compound & symmetry & method & result \\
\hline
TmSc3O6 & Ia-3 & DFT (r2SCAN) & E$_{form}$ -3.88 eV per atom \\
Sr2Fe2AsO3 & P4/nmm & DFT (r2SCAN) & theoretical min. direct gap 0.36 eV \\
Cr$_3$MgS$_4$ & No. 15 & DFT (r2SCAN) & E$_{form}$ -1.03 eV per atom \\
CrMn$_3$O$_6$ & No. 206 & DFT (r2SCAN) & mean atomic volume 10.3 Å³/atom \\
CuHfO$_6$Y$_2$ & No. 26 & DFT (r2SCAN) & E$_{form}$ -3.18 eV per atom \\
Ba2HfReN5 & Cmcm & DFT (r2SCAN) & mean atomic volume 16.7 Å³/atom \\
CNTa$_2$ & No. 194 & DFT (r2SCAN) & modulus of rigidity 182.1 GPa; Young's modulus 461 GPa \\
B$_2$CS$_2$Si & No. 160 & the RPA on formation and cohesion (on r2SCAN's orbitals) & formation energy in the random phase approximation -0.45 eV per atom; RPA cohesive energy 5.16 eV per atom \\